Computed values

ZnSiN2 [R3m] / PBE+D3 / harmonic average of the effective mass of holes over crystal directions: 0.648 m₀
CeGd₃O₄ [No. 38], under an applied pressure of 10 GPa / DFT (PBE) / cell volume per atom: 18.2 Å3/atom
MoNbS₂Se₂ [No. 8] / PBE+D3(BJ) / calculated electronic band gap: 0.00 eV
PbRbI₂Br [No. 123], under an applied pressure of 4 GPa / PET-OMAD-S (machine-learned potential) / lowest q = 0 optical phonon frequency ν_opt (minus sign if imaginary): -34.73 cm^-1